1. orthorhombic Ti₃₃Ge₂Si₁₃ (space group F222, #22), neutral point defect Va(Ti), Ti-rich: r2SCAN formation energy 0.2 eV
2. orthorhombic sodium strontium manganese oxide (NaSr₅Mn₆O₁₈) (space group Cmc2₁, #36), neutral point defect Va(O), O-rich: r2SCAN formation energy 0.1 eV
3. monoclinic Cs₁₂Ag₅BiAuTa₅Te₂₀Se₄ (space group C2, #5), neutral point defect Va(Ag), Ag-rich: r2SCAN formation energy 1.3 eV
4. triclinic Mn₁₀AlSi₉N₂₀ (space group P1, #1), neutral point defect Va(N), N-rich: r2SCAN formation energy 2.3 eV
5. rhombohedral Ba₃Ca₂As₂Te₂ (space group R3̄m, #166), neutral point defect Va(Te), Te-rich: r2SCAN+rVV10 formation energy 4.4 eV
6. orthorhombic silver niobium oxide (Ag₅Nb₈O₂₄) (space group P222, #16), neutral point defect Va(O), O-rich: r2SCAN formation energy 1.2 eV
7. tetragonal barium bismuth selenide (Ba₄Bi₂Se) (space group I4̄2d, #122), neutral point defect Va(Se), Se-rich: r2SCAN+rVV10 formation energy 4.9 eV
8. Rb2MgZn2Si2H10 (space group C2/c), neutral Zn vacancy, Zn-rich: r2SCAN formation energy 1.0 eV
9. monoclinic bismuth indium sulfide (Bi₂In₄S₉) (space group P2₁/m, #11), neutral point defect Va(S), S-rich: HSE06+D3 formation energy 2.0 eV
10. hexagonal intermetallic CaZn₃Al₂ (space group P6/mmm, #191), neutral point defect Va(Zn), Zn-rich: r2SCAN formation energy 0.3 eV
11. TaMo2Ga2B4 (space group P42/mmc), neutral Ga vacancy, Ga-rich: r2SCAN formation energy 0.2 eV
12. Hf2Zr3Nb3N8 (space group Im-3m), neutral N vacancy, N-rich: r2SCAN formation energy 0.5 eV
13. monoclinic thallium bismuth indium sulfide (TlBi₄In₇S₁₈) (space group Pm, #6), neutral point defect Va(S), S-rich: HSE06+D3 formation energy 0.8 eV
14. Mg7Be16N15 (space group P-31m), neutral N vacancy, N-rich: r2SCAN formation energy 5.1 eV
15. tetragonal manganese titanium nitride (Mn₄TiN₅) (space group I4/m, #87), neutral point defect Va(N), N-rich: r2SCAN formation energy 1.0 eV
16. rhombohedral gadolinium tungsten oxide (Gd₆WO₁₂) (space group R3̄, #148), neutral point defect Va(O), O-rich: r2SCAN formation energy 6.0 eV